Compound & Symmetry & Case & measured & Functional & Remark & Result \\
\hline
Bi$_{2}$Te$_{2}$Se & - & isolated sheet & - & DFT (PBEsol) & without LO-TO splitting & top zone-centre optical mode 159 cm^-1 \\
Sr2Ca2Bi2O & Imm2 & - & - & DFT (PBEsol) & - & harmonic average of the effective mass of holes over crystal directions 0.183 m0; Voigt–Reuss–Hill shear modulus 25.55 GPa; isotropic Young's modulus in the Voigt–Reuss–Hill (VRH) scheme 63.00 GPa \\
ZrSSe & - & sheet & - & HSE03 & - & calculated smallest valence-to-conduction band gap at the same k-point 1.208 eV \\
LaY5Al2O12 & Cm & +2.25% shear strain between [001] and [010] & - & DFT (r2SCAN) & - & average electron effective mass 0.57 m0 \\
BaCa$_{2}$F$_{6}$ & P-3m1, No. 164 & P-3m1 ordering, 17% unlike pairs & - & DFT (PBE) & doubtful: it includes the strain energy of another functional's geometry & ΔE$_{f}$ -3.8 eV per atom \\
Ge2SSe & - & sheet, +0.5% biaxial strain in its plane & - & rev-vdW-DF2 & - & CBM depth below vacuum 3.5 eV \\
CrCl3 & - & sheet & - & DFT (PBEsol) & - & length of lattice vector a 5.924 angstrom; avg. NN distance r$_{NN}$ 2.323 angstrom; geometric thickness (center to center of the outermost atoms) 2.642 angstrom; smallest first-neighbour distance of chlorine 2.323 angstrom; d$_{max}$ from Cl to its first coordination shell 2.323 angstrom \\
RuNiCuAl$_{3}$ & Amm2, No. 38 & - & - & AM05 & - & atomic volume 13 Å3/atom \\
ScNbSi4 & F222 & - & - & PET-OMAD-S (machine-learned potential) & - & atomic volume 15 Å3/atom \\
HfSnSe$_{2}$Te$_{2}$ & - & isolated sheet, both in-plane lattice constants changed by +1.5% & - & RPBE & doubtful & electron work function 5.4 eV \\
PtCuSn2 & P-3m1 & +1.6% biaxial strain in the (0001) plane & - & DFT (r2SCAN) & - & average DOS within approximately ±0.2 eV of the Fermi level 0.373 states/eV per atom; average Fermi velocity 9.109 10⁵ m/s \\
Heusler VMn2Al & Fm-3m & - & saturation moment per atom 0.455 μB (L2_1) & DFT (r2SCAN) & doubtful & net spin moment 0.9 μB/atom \\